{"compound": "monoclinic CaPbAg2Bi2", "space_group": "Cm", "method": "r²SCAN", "remark": "doubtful: it includes the strain energy of another functional's geometry", "energy of mixing from CaAgBi and PbAgBi in the P63mc structure [meV/atom]": 14.78}